Calculated properties

With r2SCAN+SOC, we obtain for Cs2BaIn2Br6 (space group C2/m, #12) a valence-band spin-splitting energy of 0.00 meV, a k-linear spin-splitting coefficient of the valence band of 0.00 eV Å, a SOC-induced conduction-band spin splitting of 0.00 meV and a CB spin-splitting coefficient α of 0.00 eV Å.

With r2SCAN+U, we obtain for Mg3FeCr8O16 (space group P1, #1) a largest sphere-integrated spin magnetisation of 3.31 μ_B.

With r2SCAN+rVV10, we obtain for AsSF (space group P2_1/m, #11) a splitting of the top two valence bands of 0.67 eV.

With DFT (r2SCAN), we obtain for MnZnSn4 (space group I4/mcm, #140) a largest sphere-integrated spin magnetisation of 3.62 μ_B.

With DFT (r2SCAN), we obtain for SrCaPtZn (space group Amm2, #38) a CIE 1976 lightness of 77, a redness (a*) of -1, a b* of 3 and a C* of 4.

Calculations on Mg6Ag5 (space group Immm) with DFT (r2SCAN) yield a 4d-projected electron count per Ag site in the occupied bands of 9.9 and a centre of gravity of the occupied Ag 4d states with respect to the Fermi energy of -5.38 eV.

With r2SCAN+rVV10, we obtain for RbK2In3Br6 (space group C2/m) a Bader volume averaged over Rb sites of 28.9 Å3, a Bader volume averaged over K sites of 21.9 Å3, a Bader volume averaged over In sites of 32.7 Å3 and a Bader volume averaged over Br sites of 43.9 Å3.

Calculations on MnNi2AuN (space group P4/mmm, #123) with DFT (r2SCAN) yield a plasma energy ħω_p of 2.90 eV, a root-mean-square Fermi velocity of 3.02 ×10⁵ m/s, a product of resistivity and mean free path of 19.0 ×10⁻¹⁶ Ω m², a lowest plasma frequency ωp of 1.89 eV, an ωp,max of 3.30 eV and a product of resistivity and electron mean free path along the most favourable axis of 15.4 ×10⁻¹⁶ Ω m².

With DFT (r2SCAN), we obtain for InSbO4 (space group P2_1/c, #14) a B/G ratio of 2.29, a speed of sound (longitudinal) of 6.37 km s⁻¹, a shear-wave speed cs of 3.35 km s⁻¹, a Debye velocity of 3.74 km s⁻¹, a characteristic Debye temperature Θ of 487 K and a κL,min of 1.4 W/(m·K).

Calculations on ScPtSi (space group P-6m2) with DFT (r2SCAN) yield a resistivity–mean free path product along the worst axis of 22.1 ×10⁻¹⁶ Ω m².

Calculations on FeRh5Al6 (space group Immm, #71) with DFT (r2SCAN) yield an average QTAIM charge of Fe of -1.43 e, an average QTAIM charge of Rh of -2.20 e and an average QTAIM charge of Al of 2.07 e.

With r2SCAN+U+rVV10, we obtain for NaCaCrCl6 (space group P-31c, #163) a volume per atom of 24 Å^3/atom.

With r2SCAN+rVV10 shifted to the HSE06 gap, we obtain for In5BrCl4 (space group I4/m) a n(E ⊥ c) at 589 nm of 2.60 and a refractive index along the c axis at 589 nm of 2.71.

Calculations on Zr2TiPd (space group P4/mmm, #123) with DFT (r2SCAN) yield a Bader volume averaged over Zr sites of 18.6 Å3, a Bader volume averaged over Ti sites of 16.3 Å3 and a Bader volume averaged over Pd sites of 23.8 Å3.

Calculations on Rb3PaU2Te6 (space group C2/m, #12) with r2SCAN+rVV10 yield a formation energy from the elements of -1.2 eV per atom.

With DFT (r2SCAN), we obtain for KCu(CO3)2 (space group R-3, #148) a formation energy from the elements of -1.4 eV per atom.

Calculations on Mg3AlSn2 (space group Cmmm, #65) with DFT (r2SCAN) (remark: elastically unstable) yield a theoretical density of 4.29 g/cm^3.

Calculations on TiNi5Sb (space group P4/mmm, #123) with DFT (r2SCAN) yield a Vzz at the Ti nucleus of -0.41 ×10²¹ V/m², a ηQ(Ti) of 0.00, a modulus of the titanium nuclear quadrupole coupling e²Qq/h of 2.43 MHz, a highest-frequency Ti NQR line of 0.521 MHz, a Vzz at the Sb nucleus of -4.48 ×10²¹ V/m² and a ηQ(Sb) of 0.00.

With DFT (r2SCAN), we obtain for YScAu2Si2 (space group P3m1, #156) a 4d-projected electron count per Y site in the occupied bands of 2.2, a centre of gravity of the occupied Y 4d states with respect to the Fermi energy of -3.46 eV, a 3d-projected electron count per Sc site in the occupied bands of 1.9, a centre of gravity of the occupied Sc 3d states with respect to the Fermi energy of -3.15 eV, a 5d-projected electron count per Au site in the occupied bands of 9.5 and a centre of gravity of the occupied Au 5d states with respect to the Fermi energy of -6.25 eV.

Calculations on La5AgTe8 (space group I-4, #82) with r2SCAN+rVV10 yield a centroid of the occupied Te 5s PDOS (E_VBM = 0) of -10.36 eV, a 5p-projected electron count per Te site in the occupied bands of 4.5 and a centroid of the occupied Te 5p PDOS (E_VBM = 0) of -2.02 eV.

Calculations on LiGaCr4Se8 (space group F-43m, #216) with DFT (r2SCAN) yield a μ0M of 0.47 T.

Calculations on La6MgGa2 (space group Immm, #71) with DFT (r2SCAN) yield a volume per atom of 33 Å^3/atom.

Calculations on ordered Mg0.5Zn0.5Se (space group P3m1, #156) with DFT (r2SCAN) yield an n-type DOS effective mass of 0.14 m₀, a NC (300 K) of 1.4e+18 cm⁻³, a gap to the next-higher conduction band of 2.65 eV, an effective mass of a hole (m*h) of 1.6 m₀, a density of states effective mass of holes of 3.2 m₀ and a VB effective density of states at room temperature of 1.4e+20 cm⁻³.

Calculations on C17H12O3S (space group P2_1, #4) with r2SCAN+rVV10 shifted to the HSE06 gap yield a long-wavelength refractive index of 1.97, an electronic dielectric constant of 3.87, an index of refraction at 589 nm of 1.71, a double refraction at long wavelengths of 0.163, a birefringence (λ = 589 nm) of 0.527 and a direct-transition absorption onset at α = 1 × 10⁴ cm⁻¹ of 1.93 eV.